Calculations on Zn$_{5}$CaO$_{6}$ (No. 21) with r2SCAN yield a formation energy of -1.84 eV per atom.
Calculations on VZn2Al (P4/mmm) with PBEsol yield a formation energy of -0.17 eV per atom.
Calculations on MgPb$_{3}$S$_{4}$ (No. 166) with LDA yield a formation energy of -0.91 eV per atom.
Calculations on Al$_{3}$ZnZr$_{2}$ (No. 166) with r2SCAN yield a formation energy of -0.59 eV per atom.
With vdW-DF-C09, we obtain for PtSnZrS$_{6}$ (No. 8) a formation energy of -0.96 eV per atom.
With PBEsol+D3, we obtain for AgCuS$_{2}$C$_{2}$O$_{6}$F$_{6}$ (No. 146) (remark: doubtful: it includes the strain energy of another functional's geometry) a formation energy of -1.27 eV per atom.
Calculations on Sn8GeSi (I-4) with LDA yield a formation energy of 0.04 eV per atom.
With HSE06, we obtain for Au$_{2}$LaGeSi (No. 107) a formation energy of -0.68 eV per atom.